First-principles data

compound & space group & system & functional & remark & lowest ω_opt(Γ) (< 0 if imaginary) [cm-1] \\
\hline
Ti2SiMoC4 & P3m1, #156 & - & GGA-PBEsol & - & 70.60 \\
FeLiSe2 & P63mc, #186 & - & SevenNet-0 (machine-learned potential) & - & 37.75 \\
AlLaPbS4 & P21/m, #11 & - & PET-MAD-S 1.6 (machine-learned potential) & - & -58.95 \\
Hf2RuPdP2 & P-4m2 & - & GGA-PBEsol & - & 103.5 \\
SnNiPd2 & P4/mmm, #123 & - & HSE & - & 107.8 \\
C2H6N10O2 & P-1 & at 2 GPa & PET-OMat-S+D3(BJ) (machine-learned potential) & - & 98.11 \\
NiCr2Ge & P4/mmm, #123 & - & GGA-PBEsol & - & 135.5 \\
CdCaSr4 & P4/mmm, #123 & - & HSE & - & 39.67 \\
ordered Cd0.5Zn0.5Se & P3m1, #156 & - & Stillinger-Weber (force field) & - & 73.71 \\
V2Pd3S8 & P-3m1, #164 & - & PET-OMat-S+D3(BJ) (machine-learned potential) & - & 55.49 \\
ordered Ga0.8Al0.2As & I-4, #82 & +1% (001) biaxial strain & r²SCAN & - & 97.15 \\
C6H3F3 & C2/c & at 6 GPa & HSE06+D3(BJ) & - & 55.63 \\
Ni4Pd4Fe & I4/mmm, #139 & - & EAM (force field) & - & 107.1 \\
Zr4CaN5 & I4/m, #87 & - & PET-OMat-S (machine-learned potential) & - & 149.0 \\
TaCuSi & P63/mmc & - & HSE & - & 120.2 \\
In2Ni3 & P-3m1, #164 & - & GGA-PBEsol & - & 107.7 \\
KIn3As2Se2 & P-4m2 & - & PET-MAD-S 1.6 (machine-learned potential) & - & 26.66 \\
Ca2N2Br & C2/c & - & PET-MAD-S 1.6 (machine-learned potential) & - & 82.78 \\
CuCaSbTe3 & P21/m, #11 & - & MACE-MPA-0 (machine-learned potential) & doubtful: it relaxed to a cell whose proportions differ from the given one's by over 8% & 34.37 \\
Ag3Ba2Se2P2 & I4/mmm, #139 & - & PET-MAD-S 1.6 (machine-learned potential) & - & -116.1 \\
Ir2FeHf & P4/mmm, #123 & - & MACE-MPA-0 (machine-learned potential) & - & 70.74 \\
AlZr3C & Pm-3m, #221 & - & PET-OMat-S (machine-learned potential) & - & 170.0 \\
InGa2Ni6 & C2/m, #12 & - & PET-OMat-S (machine-learned potential) & - & -51.49 \\
TaCaNO2 & Imma, #74 & - & SevenNet-0 (machine-learned potential) & - & -220.7 \\
SnPd5Mg & P4/mmm, #123 & - & PET-OMat-S (machine-learned potential) & - & 85.24 \\
MgEu4Sr & P4/mmm, #123 & - & r²SCAN & - & 33.40 \\
Al6AgCo & P-6m2, #187 & - & MACE-MPA-0 (machine-learned potential) & - & -92.60 \\
V2CS & P63/mmc, #194 & - & GGA-PBEsol & - & 126.2 \\
PdIr3Sm2Si4 & P-4m2, #115 & - & SevenNet-0 (machine-learned potential) & - & 45.37 \\
GaCo2Ir2Mn2Si & P-4m2, #115 & - & GGA-PBEsol & - & 93.88 \\
AuNa4I2Cl & P-1, #2 & - & PET-MAD-S 1.6 (machine-learned potential) & - & 15.71 \\
Zn2MgO3 & P3m1, #156 & - & GGA-PBEsol & - & 82.95 \\